Calculated properties

Compound	Symmetry	Case	Method	Remark	Result
NiAl	Pm-3m	0.2 at.% excess Ni	PBEsol + transition-state theory with r²SCAN vibrations	the same calculation in r2SCAN missed its lab check on diffusion in compounds; a lower path may exist	Arrhenius activation energy of the Al net-transport diffusion coefficient (not the tracer one) at 300 °C 2.91 eV; lg D of Al at 100 °C, mass-transport diffusivity rather than tracer diffusivity, D in cm² s⁻¹ -41.2; lg D of Al at 300 °C, mass-transport diffusivity rather than tracer diffusivity, D in cm² s⁻¹ -27.5; lg D of Al at 400 °C, mass-transport diffusivity rather than tracer diffusivity, D in cm² s⁻¹ -23.7
InGaZnO4 (amorphous, low density, 4.75 g/cm³)	-	Ga atom (bonded to 4 O; 3.05 Å from the defect) at an O vacancy holding one H (charge +1; as H on metal; the missing O was bonded to 2 Ga and 1 Zn; nearest metals Zn at 2.0 Å, Ga at 2.5 Å, Ga at 3.3 Å, In at 3.6 Å and In at 3.7 Å)	LAK on r²SCAN geometries	such values missed their lab check; a learned potential made the glass; includes a lasting rearrangement of the glass	⁷¹Ga C_Q -9.6 MHz
GaCl3 adsorbed on hydroxylated monoclinic HfO2(-111) with 2.3 × 10¹⁴ terminal and 2.3 × 10¹⁴ bridging OH per cm²	-	coverage 0.76 per nm², intact	r²SCAN+rVV10	-	deformation energy of the surface 1.14 eV; ΔE_def of the adsorbate 0.81 eV; adsorbate-slab interaction energy, excluding deformation energies -4.66 eV; Ec^nl contribution to E_ads -0.43 eV; zero-point energy change upon adsorption (ΔZPE) 0.04 eV; largest harmonic wavenumber of the adsorbed species 412 cm⁻¹
reaction Ru(cymene)(chd)* → Ru(cymene)* + chd* on Ru(0001)	-	chd: 1,3-cyclohexadiene, cymene: p-cymene	rev-vdW-DF2	this method missed its lab check; the path may rise further; only an estimate, as no saddle converged	forward activation barrier from the adsorbed reactant 1.13 eV; TS energy vs. gas-phase reactant -0.70 eV
Co(CH2CHCH)(CO)3 adsorbed on Co/Si-terminated CoSi(100) precovered with 3.8 CO per nm²	-	1.56 nm² cell	rev-vdW-DF2	-	maximum C–O bond distance in the adsorbate 1.18 Å
B20 ruthenium monosilicide	-	silicon-site hydrogen	DD-RSH-CAM	this charge state isn't settled	shortest H–Ru bond length, q = -2 1.80 Å; H displacement from the ideal lattice site, charge state -2 1.00 Å; shortest H–Ru bond length, q = -3 1.82 Å; H displacement from the ideal lattice site, charge state -3 1.03 Å
electron-induced dipolar dissociation of gaseous TaHCl2 into H⁻ and TaCl2⁺	-	-	PBE0-D3(BJ)//ωB97X-D3(BJ)	not checked against measurements	thermochemical threshold at 0 K 10.15 eV
amorphous In-Ga-Zn oxide (In:Ga:Zn = 1:1:2)	-	O atom (neighbours Ga at 1.85 Å (which has 3 O), Zn at 2.02 Å (4 O), In at 2.14 Å (5 O); 2.65 Å from the defect) at an O vacancy (charge +1; the missing O was bonded to 2 Ga and 1 Zn; nearest metals Ga at 1.7 Å, Ga at 2.2 Å, Ga at 3.1 Å, Zn at 3.3 Å and Zn at 3.4 Å)	LAK on r²SCAN geometries	a learned potential made the glass; this form is never the stable one in HSE06	l = 0 component of the spin population in the atom's PAW augmentation sphere 0.005 electrons; l = 1 projected spin population in the atom's PAW augmentation sphere 0.038 electrons
the gas-phase dissociative electron attachment e⁻ + Ru(acac)2(CO) → Ru(acac)(CO)⁻ + acac	-	acac: acetylacetonato	B2GP-PLYP-D3(BJ)//ωB97X-D3(BJ)	not checked against measurements; a ground state's spin is unsure	thermochemical threshold at 0 K 2.55 eV
a-C:H with 36 at.% H (modeled as C96H54)	-	one CH4 molecule, at one cell's lowest site, centred 2.79 Å from the nearest atom of the undisturbed glass, closest contact H to H 2.20 Å	rev-vdW-DF2 on r²SCAN+rVV10 geometries	not checked against measurements; the glass is a bond-switching model	incorporation energy E_inc (free-gas reference, negative means bound) -0.37 eV
the aqueous cleavage of the Zr-N bond of Zr(OH)3-NHZr(OH)3 (a cluster model of the oxidised surface of a nitride of Zr) by H3PO4	-	3 further explicit waters, etchant at 1 mol/L, a path on which the metal first binds the new group	LC-ωPBE-D3(BJ)/SMD//B3LYP-D4	this method missed its lab check; no saddle was found, so a constrained structure stands in for it; includes the metal's uptake of water; the metal may hold too few waters; forms with a further bridge, which can be much lower, were left out	Gibbs free energy of TS2 (Zr–N bond cleavage) relative to the separated reactants at 25 °C -133.3 kJ/mol
a-Al2O3 with OH coverage of 7.2 nm⁻²	-	surface Al atom (bonded to 5 O, and to O of the adsorbate; 1.9 Å below the adsorbate-free surface's top heavy atom) beside intact adsorbed EtCOOH, coverage 0.90 per nm²	HSE06 ΔSCF on r²SCAN+rVV10 geometries	one small patch, and a learned potential made the glass; the surface is metastable, as it has a lower form; its calibration, in a metal, may not carry over	Al 2p3/2 binding energy (referenced to the vacuum level of the adsorbate-free surface, calibrated to one measured line) 79.85 eV